First-principles data

* GaAlS3 in C2/m, (100) facet, 15.1-Å-thick slab: HSE06@PBE electron affinity χ 4.34 eV
* TaSnS4 in P2/m, neutral Sn interstitial, 24-atom cell, from the pure elements: PBE+D3(BJ) E_f 0.30 eV
* W2AlN in P63/mmc, point defect V(W)⁰, supercell of 32 atoms: r2SCAN meta-GGA average DOS within approximately ±0.4 eV of the Fermi level 0.511 states/eV per atom
* Co2GaAl2 in P3m1, (11-20) facet, 8.0-Å-thick slab: DFT (PBE) (remark: doubtful: it includes the strain energy of another functional's geometry) surface energy per unit area 1.74 J/m^2
* wurtzite AlN in P63mc, (10-10) surface, 5.4 Å film: DFT-LDA average nearest-neighbour interatomic distance 1.785 angstrom, film thickness (nucleus to nucleus) 3.470 angstrom, min. internuclear distance 1.763 angstrom
* ordered Sn0.5Ge0.5Se in P21/m, atomically thin sheet, 1 monolayer: HSE06@PBE (remark: doubtful) electron affinity χ 3.09 eV
* Ge3Si3N8 in Pm, Al substituting for Si (site 1 of 3), 1 in 6: DFT (PBE) (remark: doubtful) total spin magnetic moment of the cell 0.079 μB, maximum local spin moment 0.158 μB
* CuPt-type In0.5Ga0.5P, (11-20) facet, 10.0-Å-thick slab: DFT (PBEsol) electron affinity χ 4.30 eV